With r2SCAN+rVV10, we obtain for an I atom (bonded to 2 In of the surface) of reacted SiH2I2 (split into H2ISi (on O) and I (on In)) on In2O3(111) (bixbyite, clean surface) (at a coverage of 0.56/nm²) (remark: other products may be lower) a shortest bond length I-In (to the surface) of 3.04 Å, a longest bond length I-In (to the surface) of 3.10 Å and a height above the adsorbate-free surface's top heavy atom of 1.2 Å.